| Compound | Symmetry | System | Theory | Remark | Calculated band gap [eV] | experimental value |
|---|---|---|---|---|---|---|
| Ag4CuS2 (0001) surface | R-3m, #166 | 7.1 Å film | r²SCAN | - | 0.0 | - |
| monoclinic V6C5 | C2/m, #12 | - | vdW-DF-C09 | - | 0.0 | V6C5 (phase not stated): band gap 0 eV (metallic, no gap) |
| PtCu2Al (100) surface | I-4m2, #119 | 5.6 Å film | HISS | - | 0.0 | - |
| Li2MnTeO6 (100) surface | C2, #5 | 7.1 Å film | HISS | - | 3.7 | - |
| Ti3Ga | Pmmn | (100) surface, 4.6 Å film | r²SCAN+rVV10 | - | 0.0 | - |
| HfZrTi2S8 | P-1 | - | PBE0 | - | 1.8 | - |
| Au3Ag2Sn2 (100) surface | C2/m, #12 | 9.9 Å film | TASK | - | 0.0 | - |
| TiAl12 (001) surface | Im-3, #204 | 11.4 Å film | HSE06 | - | 0.0 | - |
| CsCaSbBr6 | P312, #149 | - | optB88-vdW | - | 3.1 | - |
| RhTeBr | P3m1 | - | LDA | - | 0.7 | - |
| Sr2CoVO6 | Fm-3m, #225 | - | HSE06 | doubtful | 2.7 | - |
| Ba6Pt2Au | P-31m, #162 | - | r²SCAN | - | 0.0 | - |
| AlB3As4 | R3m, #160 | - | PBEsol | - | 0.0 | - |
| Pd2AgSb | - | (110) thin film, about 9 Å thick (on the ordered crystal's own axes) | PBEsol | - | 0.0 | - |
| V6WO12 | R-3, #148 | - | r²SCAN | - | 0.0 | - |
| ordered Ga0.5Al0.5Cl2 (001) surface | P21/c, #14 | 9.4 Å film | HSE06 | - | 5.4 | - |